- orthorhombic LiTiON in Pmmn, no. 59: r²SCAN calculated band gap 1.41 eV
- triclinic C14H14O5 in P-1, no. 2: HSE calculated band gap 2.85 eV
- orthorhombic ZnVO3 in Cmcm, no. 63: HSE calculated band gap 3.89 eV
- monoclinic cupric sulfate (CuSO4) in P2_1/m, no. 11: HSE calculated band gap 3.94 eV
- CsBr2F11 in I4/mcm: HSE calculated band gap 4.44 eV
- monoclinic Ba(N3)Cl in P2_1/m, no. 11: HSE calculated band gap 5.36 eV
- C11H12O7S in P21/m: r2SCAN+rVV10 calculated band gap 3.50 eV
- Tl2FeVF6 in I4/mmm: r2SCAN+U calculated band gap 1.49 eV
- orthorhombic Mg14CoAlO16 in Pmmm, no. 47: HSE calculated band gap 2.16 eV
- orthorhombic BaCuSn2Se4 in Cmcm, no. 63: HSE calculated band gap 0.00 eV
- rhombohedral LiPm2FeO6 in R-3, no. 148: HSE (remark: 4f levels left out) calculated band gap 2.65 eV
- orthorhombic Na5CeSe4 in Immm, no. 71: HSE calculated band gap 2.93 eV
- Ba3Ac2PuN6 in C2/m: r²SCAN calculated band gap 0.25 eV
- orthorhombic chromium(V) fluoride (CrF5) in P2_12_12_1, no. 19: HSE calculated band gap 3.15 eV
- monoclinic Rb2NaPuCl6 in P2_1/c, no. 14: HSE calculated band gap 3.71 eV
- orthorhombic Rb2Ce2S5 in Cmce, no. 64: HSE calculated band gap 1.46 eV
- trigonal Cs3InCr2Cl9 in P-3m1, no. 164: HSE calculated band gap 0.00 eV
- monoclinic Y3Rh4Ga2 in C2/m, no. 12: r²SCAN calculated band gap 0.00 eV
- Cs4PbCd3Cl12 in Im-3m: HSE calculated band gap 3.65 eV
- orthorhombic La2SeS2 in Immm, no. 71: HSE calculated band gap 2.99 eV
- monoclinic Zn2CrTa2O8 in C2/c, no. 15: HSE calculated band gap 2.28 eV
- orthorhombic FrMnAlF6 in Imma, no. 74: HSE calculated band gap 5.33 eV
- rhombohedral Cs6SnCl8 in R-3, no. 148: HSE calculated band gap 4.73 eV
- Bi2InO4Br in P4/mmm: HSE calculated band gap 2.49 eV